DFT results

| Crystal | Symmetry | System | Theory | Remark | Result |
|---|---|---|---|---|---|
| Ti2PtNi2 | - | (100) film, about 10 Å thick (on the ordered crystal's own axes), with Pd for the outermost Ni | r2SCAN | - | vacuum work function 3.95 eV |
| hexagonal NiCoAs | P-62m | (10-10) facet, film thickness 15.6 Å | AM05 | - | vacuum work function 4.50 eV |
| tetragonal CrW | P4/nmm | (001) facet, film thickness 12.0 Å | MS-PBEl | doubtful: it includes the strain energy of another functional's geometry | surface energy per unit area 4.05 J/m^2 |
| tetragonal RbCuCl3 (rubidium copper trichloride) | I4/mmm | - | LC-ωPBE | doubtful: a missing or small moment may come from starting with too little spin, or none | theoretical largest E_g near the Fermi energy 4.625 eV; theoretical HOMO-LUMO gap 4.625 eV |
| rhombohedral InTi2N | R3m | - | PBEsol | - | formation energy from the elements -1.20 eV atom⁻¹ |
| cubic SnPdS | P213 | (001) facet, film thickness 12.2 Å | PBEsol | - | ionization energy 4.95 eV |
| Ti2Ni2Al | P4/mbm | (100) surface, 13.4 Å film | r2SCAN | - | surface energy per unit area 2.53 J/m^2 |
| orthorhombic ZnNiMg4 | Fmmm | zinc-site gallium, 1 out of 4 | r2SCAN+SOC | doubtful: it includes the strain energy of another functional's geometry | substitution energy E_sub -0.27 eV |
| Hf2Pd2Cu2InGa | P-4m2 | neutral Hf-on-Cu antisite, 32-atom cell | PBEsol | - | near-Fermi-level density of states (DOS, window half-width ≈ 0.4 eV) 0.399 states/eV per atom |
| monoclinic Al2In2AsSb3 | Cm | arsenic-site tellurium (next to 3 Al and 1 In), 1 out of 6 | r2SCAN | doubtful | substitution energy E_sub 0.37 eV |
| tetragonal CoHfGe2 | P4/nmm | - | r2SCAN | - | volume 15.6 Å^3/atom |
| trigonal GaNiPu | P31m | - | mBEEF | not the ground state | near-Fermi-level density of states (DOS, window half-width ≈ 0.4 eV) 2.114 states/eV per atom; near-E_F spin polarization 74.57 %; maximum atom-resolved spin moment 5.296 μ_B |
| monoclinic HgCd5S3Se3 | Cm | neutral selenium vacancy (site 3 of 3), 36-atom cell, chemical potentials of the pure elements | MACE-MPA-0+D3(BJ) (machine-learned potential) | - | formation energy 2.63 eV |
| MnGa2O4 | C2/m | - | PBEsol | not the ground state | total magnetic moment per atom 0.71 μB per atom |
| monoclinic Zn6CuRuCaSr | Cm | - | HSE06 | doubtful: it includes the strain energy of another functional's geometry | formation energy from the elements -0.13 eV atom⁻¹ |
| tetragonal Co4MgGe6 | I-42m | (100) facet, film thickness 9.1 Å | PET-OMat-S (machine-learned potential) | - | surface energy per unit area 1.60 J/m^2 |